Computed values

| formula | system | functional | remark | result |
|---|---|---|---|---|
| a-SiO₂ (4.1 OH/nm²) | Cl atom (in Cl2Ge; bonded to Ge; one of 2 alike) of the adsorbed product of the step O-H* + O-GeCl3* → (O)2GeCl2* + HCl (earlier: GeCl4 binds at O-H and loses Cl as HCl), areal coverage of 0.69 per square nanometer | r2SCAN ΔSCF on r2SCAN+rVV10 geometries | its lab check passed, but had no case like this; one small patch, and a learned potential made the glass; the surface is metastable, as it has a lower form; the product may have lower forms | core-level Cl 2p3/2 binding energy (from the vacuum level of the adsorbate-free surface, calibrated to one measured line) 205.84 eV |
| a-HfO₂ (6.7 OH/nm²) | Cl atom (bonded to Si; one of 2 alike) of intact adsorbed SiCl2, areal coverage of 0.84 per square nanometer | r2SCAN ΔSCF on r2SCAN+rVV10 geometries | its lab check passed, but had no case like this; one small patch, and a learned potential made the glass; a bond of the surface opens | core-level Cl 2p3/2 binding energy (from the vacuum level of the adsorbate-free surface, calibrated to one measured line) 202.93 eV |
| bare θ-TaN(0001), ending in Ta | Cl atom (bonded to 3 Ta of the surface) of reacted MoO2Cl2 (split into ClMo (on Ta), 2 × O (on Ta) and Cl (on Ta)), areal coverage of 1.12 per square nanometer | PBEsol ΔSCF on r2SCAN+rVV10 geometries | its lab check passed, but had no case like this; the surface is metastable, as it has a lower form; other products may be lower | core-level Cl 2p3/2 binding energy (from the Fermi level, calibrated to one measured line) 200.19 eV |
| hydroxylated monoclinic ZrO2(-111), with 4.5 bridging OH per nm² | Cl atom (bonded to Ti, and to Zr of the surface; one of 2 alike) of intact adsorbed TiCl4, coverage 0.75 per nm² | PBEsol ΔSCF on r2SCAN+rVV10 geometries | its lab check passed, but had no case like this; a bond of the surface opens | core-level Cl 2p3/2 binding energy (from the vacuum level of the adsorbate-free surface, calibrated to one measured line) 203.35 eV |
| clean α-Al₂O₃(0001) surface | Cl atom (bonded to Al of the surface) of intact adsorbed SiH3Cl, areal coverage of 0.73 per square nanometer | PBEsol ΔSCF on r2SCAN+rVV10 geometries | its lab check passed, but had no case like this; partly dissociated, with a bond stretched by over 18%; at best metastable, as a reacted form is lower; a bond of the surface opens | core-level Cl 2p3/2 binding energy (from the vacuum level of the adsorbate-free surface, calibrated to one measured line) 204.46 eV |
| adsorbate-free wurtzite-type ZnO(10-10) | Cl atom (in Cl3Si; bonded to Si, and to Zn of the surface; Cl-Si 2.17 Å, Cl-surface Zn 2.42 Å) of the adsorbed product of the step Si2Cl6 → SiCl3* + SiCl3* (SiCl3 = trichlorosilyl), areal coverage of 0.75 per square nanometer | r2SCAN ΔSCF on r2SCAN+rVV10 geometries | its lab check passed, but had no case like this; the product may have lower forms | core-level Cl 2p3/2 binding energy (from the vacuum level of the adsorbate-free surface, calibrated to one measured line) 204.86 eV |
| hydroxylated anatase TiO2(001), with 4.7 terminal OH per nm² | Cl atom (bonded to Si, and to Ti of the surface) of intact adsorbed SiH2Cl2, coverage 0.78 per nm² | r2SCAN ΔSCF on r2SCAN+rVV10 geometries | its lab check passed, but had no case like this; the real surface's full reconstruction is left out; partly dissociated, with a bond stretched by over 18% | core-level Cl 2p3/2 binding energy (from the vacuum level of the adsorbate-free surface, calibrated to one measured line) 204.16 eV |
| bare β-Si3N4(10-10) | Cl atom (bonded to Si; one of 3 alike) of intact adsorbed SiCl4, coverage 0.76 per nm² | r2SCAN ΔSCF on r2SCAN+rVV10 geometries | its lab check passed, but had no case like this; at best metastable, as a reacted form is lower | core-level Cl 2p3/2 binding energy (from the vacuum level of the adsorbate-free surface, calibrated to one measured line) 206.76 eV |